{"formula": "NaAg3ZrS4", "sg": "P-43m, no. 215", "xc": "GGA-PBEsol", "formation energy [eV/atom]": -0.77}
{"formula": "Ti3Sn", "sg": "Pm-3m, no. 221", "xc": "BEEF-vdW", "calculated band gap [eV]": 0.00}
{"formula": "Cd2SnSeS3", "sg": "Cm, no. 8", "xc": "r²SCAN", "mean electronic relative permittivity": 5.458, "long-wavelength refractive index (mean over directions)": 2.336}
{"formula": "PdB", "sg": "I4/mmm, no. 139", "xc": "GGA-PBEsol", "density of states within about 0.2 eV of the Fermi level [states/eV per atom]": 0.236, "mean Fermi velocity [10⁵ m/s]": 4.984, "Drude plasma energy (mean over directions) [eV]": 3.881, "Drude plasma energy (in the basal plane) [eV]": 4.344, "Drude plasma energy (along c) [eV]": 2.728, "resistivity times mean free path, ρλ (mean over directions) [10⁻¹⁶ Ω m²]": 22.80}
{"formula": "Be2Ge2P3Bi", "sg": "C2, no. 5", "xc": "DD-r²SCANH", "calculated smallest direct gap [eV]": 1.228}
{"formula": "Ca2HgP2", "sg": "I4/mmm, no. 139", "xc": "r²SCAN", "remark": "doubtful: the gap is so narrow that the bands may be inverted", "electron effective mass [m_e]": 0.64}
{"formula": "Sn3SiCGe3", "sg": "Amm2", "xc": "mBEEF", "remark": "doubtful: it includes the strain energy of another functional's geometry", "energy of mixing from Si4CGe3 and Sn4CGe3 in the Amm2 structure [meV/atom]": 39.30}
{"formula": "TaRe", "sg": "Pm-3m, no. 221", "case": "using the TaMn cell parameters", "xc": "r²SCAN", "mean distance to the nearest neighbour [Å]": 2.640, "mean distance from the Re site to its 8 nearest neighbours [Å]": 2.640}
{"formula": "CoCu2In2", "sg": "P3m1, no. 156", "case": "under 4 GPa pressure", "xc": "r²SCAN", "remark": "doubtful; without LO-TO splitting", "highest zone-center phonon [cm-1]": 227}
{"formula": "PtGe2", "sg": "Fm-3m, no. 225", "xc": "HSE12s+SOC", "remark": "without LO-TO splitting", "highest zone-center phonon [cm-1]": 178}
{"formula": "Zr3C2", "sg": "P-3m1, no. 164", "case": "+1.5% biaxial strain parallel to (11-20)", "xc": "r²SCAN", "remark": "without LO-TO splitting", "highest zone-center phonon [cm-1]": 556}
{"formula": "chalcopyrite BeSiN2", "case": "+1% biaxial strain parallel to (110)", "xc": "r²SCAN", "lattice constant a [Å]": 4.067, "lattice constant c [Å]": 8.201, "density [g/cm³]": 3.189, "mean distance to the nearest neighbour [Å]": 1.753, "shortest distance from Si to its first shell of neighbours [Å]": 1.746, "longest distance from Si to its first shell of neighbours [Å]": 1.751, "experiment": "unstrained BeSiN2 (wurtzite, P63mc): density 3.24 g/cm³ (X-ray density)"}
{"formula": "NiSn4", "sg": "I4/mmm", "case": "+1.2% biaxial strain in the (001) plane", "xc": "MACE-MPA-0 (machine-learned potential)", "remark": "without LO-TO splitting", "highest zone-center phonon [cm-1]": 162}
{"formula": "RbInO2", "sg": "R-3m", "xc": "r²SCAN+rVV10", "formation energy [eV/atom]": -1.84}
{"formula": "K3YI6", "sg": "R-3, no. 148", "xc": "PET-OMat-S (machine-learned potential)", "shear modulus (Hill average) [GPa]": 6.26, "Young's modulus (Hill average) [GPa]": 15.25, "elastic constant C11 [GPa]": 14.86, "elastic constant C12 [GPa]": 5.87, "elastic constant C13 [GPa]": 5.20, "elastic constant C33 [GPa]": 19.52}
{"formula": "Hf2OS", "sg": "P63/mmc, no. 194", "case": "using the Hf2CS cell parameters", "xc": "HSE06", "density of states within about 0.2 eV of the Fermi level [states/eV per atom]": 0.640}
{"formula": "HfZrCB", "sg": "P4/mmm, no. 123", "xc": "GGA-PBEsol", "elastic Debye temperature [K]": 530.5}
{"formula": "half-Heusler HfIrAs", "xc": "AM05", "volume [Å³/atom]": 18.5}
{"formula": "Sr2Au4ZnAgAl4", "sg": "C2/m", "xc": "BEEF-vdW", "volume [Å³/atom]": 21.8}
{"formula": "AgCNS", "sg": "R3m, no. 160", "case": "+1.5% [1-100] uniaxial strain, lateral dimensions fixed", "xc": "r²SCAN", "static dielectric constant": 6.2}
{"formula": "Rb2AsAgCl6", "sg": "Fm-3m", "xc": "TM", "volume [Å³/atom]": 26.8}
{"formula": "Co3CdN", "sg": "Pm-3m, no. 221", "xc": "PBEsol+SOC", "calculated band gap [eV]": 0.00}
{"formula": "LiLu2O3H", "sg": "Immm", "xc": "r²SCAN", "bulk modulus [GPa]": 167}
{"formula": "TaPt6Si4", "sg": "P-6m2, no. 187", "xc": "PET-OMat-S (machine-learned potential)", "bulk modulus [GPa]": 192}